First-principles data

We ran GGA-PBEsol on a neutral vanadium-on-titanium antisite defect (site 1 of 2) in Ti3VO8 (space group C2/m, #12) (36-atom cell) and found that its density of states within about 0.4 eV of the Fermi level is 0.328 states/eV per atom, its spin polarisation near the Fermi level is 83.43 %, its net spin moment of the cell is 3.999 μB and its largest spin moment on one atom is 0.805 μB.